Simulation summary

BCl3 on amorphous SiO2 bearing 2.1 nm⁻² –OSi(CH3)3 and 2.1 nm⁻² OH, coverage 0.69 per nm², reacted: split into BCH3Cl2 (with CH3 from the surface, unbound) and Cl (on Si), 1 B-Cl bond opened | rev-vdW-DF2//r2SCAN+rVV10 (remark: not checked against measurements; one small patch, and a learned potential made the glass; the surface is metastable, as it has a lower form; other products may be lower) | adsorption energy of the reacted state relative to the gas-phase molecule (negative if exothermic) -0.83 eV
Ru(0001) with its terrace covered by 4.0 F per nm², etch step *RuF5 + *F → RuF6(g) (the Ru is an adatom, and takes F from the terrace), cell area 1.01 nm² | rev-vdW-DF2//r2SCAN+rVV10 (remark: not checked against measurements; the open-shell product is less sure) | ΔE_r for forming the separated products 5.47 eV | ΔE_des of the volatile product from its most stable adsorbed configuration located 4.22 eV
ZrO2 + 6.25 at.% Gd (cation basis), orthorhombic Pbca, antipolar, with 1.56% of O sites empty to balance the dopant charge, epitaxial constraint: polar phase (111), biaxial strain +1%, orientation of lowest energy for this phase, 1 SQS, Zr30Gd2O63 | r2SCAN+rVV10 | V/N_cation 34.53 Å³ | mean in-plane stress (tensile positive) 3.9 GPa
clean W(110), reaction MoCl5 → MoCl4* + Cl* at a full inhibitor layer of butylphosphonic acid (bound by BuPO3H2 → PC4H10O3* + ½ H2; 5.4 per nm²), in-plane cell area 1.48 nm², pressure of the gas 10 Pa | transition-state theory on optB88-vdW//r2SCAN+rVV10 (remark: not checked against measurements; a by-product's leaving isn't counted; a product has no bond to the surface, and might desorb; an unconfirmed saddle; each molecule is taken to wait as the bound ion; other bonds change too; the adsorbed precursor is ionized, so this holds only at about one per cell; the product can fall back, so it assumes a further step that takes 1 s; with estimated vibrations) | base-10 logarithm of the per-site net rate in s⁻¹ at 250 °C, assuming no competing reactions -6.5 | base-10 logarithm of the per-site net rate in s⁻¹ at 400 °C, assuming no competing reactions -5.3 | base-10 logarithm of the per-site net rate in s⁻¹ at 550 °C, assuming no competing reactions -6.1
Os in P63/mmc, #194, unsupported (10-10) film with a thickness of 3.09 nm, made, 26 atomic planes, both surfaces ending in Os 0.79 Å above the adjacent plane as cut | RPBE on rescaled r2SCAN geometries (remark: this method missed its lab check on elements' work functions) | work function Φ 4.93 eV
amorphous InGaZnO_x (In/Ga/Zn molar ratio 4/1/1), O atom (bonded to 3 In and 1 Zn; 3.97 Å from the defect) at an O vacancy holding two H (charge +2; as one H on metal and a hydroxyl; the missing O was bonded to 2 In, 1 Ga and 1 Zn; nearest metals In at 1.6 Å, Ga at 2.4 Å, In at 2.5 Å, Zn at 2.8 Å and In at 3.7 Å) | r2SCAN meta-GGA (remark: such values missed their lab check; a learned potential made the glass; the sign means little, as η is near 1) | ¹⁷O quadrupole coupling C_Q (eQV_zz/h) 3.11 MHz | asymmetry parameter η of the electric field gradient tensor 0.94
monoclinic HfO2 in P21/c, #14, pair made of an interstitial hydrogen atom and an interstitial hydrogen atom, total magnetic moment 0 μB for q = +2 and 1 μB for q = +1 | DD-r2SCAN + one-dimensional multiphonon theory with HSE06 coupling (remark: one charge is never the lowest (negative U); the pair isn't bound at some charges; from an extrapolated curve; near or past the s-wave limit, so it only shows fast capture; such values missed their lab check badly, and real capture can be far faster) | σ_n(T = 300 K) for direct multiphonon capture of an electron at a defect of charge +2 5.2e-12 cm²
indium zinc oxide (amorphous, 2 In per 1 Zn), 11 O atoms (those within 4 Å of the defect) at interstitial H (charge -1; as H on metal; nearest metals Zn at 1.6 Å, In at 2.1 Å, In at 3.1 Å, In at 3.6 Å and Zn at 3.6 Å) | r2SCAN meta-GGA (remark: not checked against measurements; a learned potential made the glass; usually not the lowest form at this charge; without the cell's charged background, about 0.2 eV higher per unit of positive charge) | site-averaged initial-state O 1s CLBE shift relative to the same sites without the defect -0.13 eV